Computed values

Crystal & Space group & System & Functional & Remark & Result \\
\hline
tetragonal BaGeIr & P4/nmm & - & r²SCAN & - & ΔHf -0.68 eV per atom \\
orthorhombic CaGaMnO4 & Pmc21 & - & r2SCAN+U & - & net magnetization 0.00 μ_B/atom \\
trigonal N3Ti4Zn2(0001) slab & P-3m1 & sites: 2 & RPA, on RPBE's structures & - & adsorption energy of CO in the random phase approximation -0.23 eV \\
monoclinic LiO6Rh3 & C2/m & - & SCAN & the magnetic order is undecided & net magnetization 0.00 μ_B/atom \\
tetragonal O6SnTi2 & P42/mnm & - & r²SCAN & - & ρ_calc 5.22 g/cc; signed distance to the hull of all other phases (positive above) 39 meV atom⁻¹; E_coh 6.10 eV per atom \\
triclinic CrMn7O40Si16 & P1 & - & r2SCAN+U & - & shear modulus 81 GPa; elastic modulus 203 GPa \\
tetragonal As2CaSi(110) slab & I-42d & - & r²SCAN & - & E_vac − E_VBM 4.30 eV \\
Y17Zr20N40 & R-3m & - & GGA-PBEsol & - & ΔHf -1.81 eV per atom \\